Formula & Space group & Case & Method & Result \\
\hline
PdCoP & P4/nmm, #129 & - & LDA & cell volume per atom 11.9 Å³/atom \\
AlInCdSe$_{3}$Te & P1, #1 & uniaxially strained by +1.2% along [100] & HISS & calculated E$_{g}$ 2.47 eV \\
Mo$_{2}$WTa & Cmmm, #65 & - & r2SCAN & calculated E$_{g}$ 0.00 eV \\
ZnSc2O4 & Fd-3m & - & HSE06 & calculated minimum direct band gap 4.859 eV \\